Calculated properties

Q: What does HSE give for the Ba-Hg compound BaHg2 in Imma?
A: The electronic DOS in a window of about ±0.4 eV centered on the Fermi energy is 0.641 states/eV per atom.

Task: estimate the HISS result for neutral interstitial P in LaRh2P2 (lanthanum rhodium phosphide) in P3221 (supercell of 30 atoms).
Answer: electronic DOS in a window of about ±0.4 eV centered on the Fermi energy 0.320 states/eV per atom

Q: What does r²SCAN+SOC give for the Pd-Ag compound PdAg3 in P63/mmc?
A: The electronic DOS in a window of about ±0.4 eV centered on the Fermi energy is 0.268 states/eV per atom.

Task: estimate the TASK result for V6Ga2C in I4/mmm (remark: doubtful: the average over energy may be far from the value at the Fermi level itself, and can even change the other way).
Answer: electronic DOS in a window of about ±0.4 eV centered on the Fermi energy 0.687 states/eV per atom